Relaxed structures from a DFT study of the etch step (*N)2(*NH)Zr(NH2) + HF(g) → (*N)2(*NH)ZrF + NH3(g) (HF replacing NH2; Zr in place of the reacting Si atom; the site also has a dative bond to *NH) on β-Si3N4(0001) with 6.0 NH2 and 6.0 NH per nm²

They can include metastable forms, forms that only their symmetry keeps from distorting, and reference structures, such as a clean host or a free molecule. Many lattices were held, and may come from another functional. Learned potentials proposed many of the starting structures, and made any amorphous part.

A slab (1 F, 46 H, 69 N, 44 Si and 1 Zr atoms), relaxed in r2SCAN+rVV10 with the first 60 atoms held:
161
Lattice="13.1581 0 0 -6.5791 11.3953 0 0 0 25" pbc="T T F"
H 10.907 0.976 6
H 6.859 1.361 6
H 1.971 1.461 6
H 4.328 4.775 6
H 0.28 5.159 6
H 8.55 5.26 6
H -2.251 8.573 6
H 6.859 8.958 6
H 1.971 9.058 6
H 4.546 1.866 6.36
H -0.657 2.727 6.36
H 9.269 3.005 6.359
H -2.033 5.664 6.36
H 5.922 6.525 6.36
H 2.689 6.803 6.359
H 4.546 9.463 6.36
H -0.657 10.323 6.36
H -3.89 10.602 6.359
N 8.772 0 7.197
Si 10.487 0.212 7.197
Si 7.731 1.379 7.197
Si 1.52 2.207 7.197
N -0.203 2.392 7.197
N 4.609 2.426 7.197
N 8.752 2.779 7.197
N 2.193 3.798 7.197
Si 3.908 4.011 7.197
Si 1.152 5.177 7.197
Si 8.099 6.006 7.197
N -1.97 6.225 7.197
N 6.376 6.191 7.197
N 2.173 6.577 7.197
N -4.386 7.597 7.197
Si -2.672 7.809 7.197
Si 7.731 8.975 7.197
Si 1.52 9.804 7.197
N -0.203 9.989 7.197
N 4.609 10.023 7.197
N -4.406 10.375 7.197
N 4.386 0 8.649
N 10.985 1.02 8.649
N 1.97 1.372 8.649
N 6.783 1.406 8.649
Si 5.059 1.591 8.649
Si -1.152 2.42 8.649
Si 9.251 3.586 8.649
N -2.193 3.799 8.649
N 4.406 4.818 8.649
N 0.203 5.205 8.649
N 8.549 5.171 8.649
Si -1.52 5.389 8.649
Si 5.427 6.218 8.649
Si 2.672 7.384 8.649
N 4.386 7.597 8.649
N -2.173 8.617 8.649
N 1.97 8.969 8.649
N 6.782 9.003 8.649
Si 5.059 9.188 8.649
Si -1.152 10.017 8.649
Si -3.908 11.183 8.649
N 8.767 0.022 10.131
Si 10.491 0.217 10.107
Si 7.729 1.411 10.112
Si 1.505 2.204 10.101
N -0.221 2.401 10.104
N 4.611 2.412 10.097
N 8.753 2.812 10.107
Si 3.912 4.003 10.115
Si 1.159 5.189 10.119
Si 8.083 5.993 10.104
N -1.946 6.211 10.102
N 6.36 6.192 10.095
N 2.179 6.597 10.1
N 8.772 7.576 10.137
Si -2.664 7.788 10.098
Si 7.741 8.958 10.086
Si 1.52 9.819 10.098
N -0.204 9.975 10.082
N 4.615 10.022 10.091
N -4.355 10.308 10.053
N 2.195 3.8 10.153
N 1.988 1.276 11.424
Si 5.045 1.559 11.541
Si 2.664 7.431 11.55
Si 5.072 9.197 11.546
Si -1.138 9.979 11.534
Si -3.868 11.156 11.463
N 10.99 1.01 11.565
N 6.775 1.453 11.576
Si -1.137 2.411 11.594
Si 9.257 3.621 11.57
N 4.429 4.787 11.584
N 0.239 5.225 11.593
N 8.535 5.197 11.574
Si -1.484 5.387 11.571
Si 5.41 6.214 11.551
N 4.389 7.61 11.623
N -2.174 8.598 11.552
N 1.966 9.007 11.557
N 6.806 9.057 11.557
N -2.164 11.352 11.596
N -2.183 3.806 11.658
N 4.35 2.342 12.921
N -2.033 6.263 12.938
N 6.435 6.291 12.914
N 2.171 6.592 12.947
N -0.158 10 12.924
N 4.575 10.059 12.937
Si 10.473 0.237 13.027
Si 7.726 1.382 13.029
N -0.17 2.382 13
N 8.747 2.752 12.957
Si 8.12 6.067 13.018
Si -2.665 7.84 13.025
Si 7.758 9.046 12.989
Si 1.533 9.821 13.043
N -4.392 10.451 12.961
Si 3.941 4.031 13.086
Si 1.168 5.204 13.078
N 8.767 0.015 13.162
N -4.386 7.673 13.194
Zr 1.809 1.913 13.377
N 2.267 3.935 13.378
H 9.514 2.677 13.629
H -2.423 5.632 13.638
H -3.594 10.321 13.592
H -0.564 10.595 13.642
H -0.534 3.065 13.669
H 2.879 6.676 13.672
H 5.957 6.742 13.691
H 4.316 9.408 13.674
H 4.745 1.932 13.767
N 6.716 1.376 14.44
H 5.667 4.915 14.416
N 8.656 5.244 14.434
N -2.229 8.746 14.434
N 10.881 1.103 14.459
H 8.413 4.267 14.531
N 4.723 4.566 14.515
N 0.131 5.178 14.458
N 1.842 9.053 14.546
N 6.799 9.183 14.492
H 6.392 10.119 14.541
H 11.846 1.34 14.643
H -0.544 5.919 14.574
H 1.583 8.075 14.587
H -1.243 8.901 14.605
H 6.398 2.265 14.811
H 5.728 8.38 14.777
F 4.849 7.793 14.982
H 2.728 9.17 15.019
H 4.211 5.173 15.141
H 7.062 0.8 15.198
H 10.385 0.82 15.294
N 2.011 1.098 15.302
H 0.6 4.956 15.326
H 8.566 5.744 15.308
H -2.684 8.416 15.276
H 7.445 9.099 15.275
H 2.245 0.154 15.584
H 2.091 1.686 16.127
